Simulation summary

With r2SCAN+rVV10, we obtain for Hf4Co7Ge6 [Im-3m] a density of states within about 0.4 eV of the Fermi level of 0.488 states/eV per atom. Calculations on Pd₃MgP [P-1] with optPBE-vdW yield a density of states within about 0.4 eV of the Fermi level of 0.419 states/eV per atom. Calculations on vanadium on the Ta site in ZnNi₃Ta₂ [P6₃/mmc] (site fraction 1/12) with DFT (r2SCAN) yield a density of states within about 0.4 eV of the Fermi level of 0.861 states/eV per atom, a spin polarisation near the Fermi level of 10.84 %, a net spin moment of the cell of 11.62 μB and a largest spin moment on one atom of 2.042 μB. Calculations on O on the N site (O(N)) (3-fold site) in ditungsten trinitride (W₂N₃) [P6₃/mmc] (site fraction 1/24) with DFT (LDA) yield a density of states within about 0.4 eV of the Fermi level of 0.390 states/eV per atom.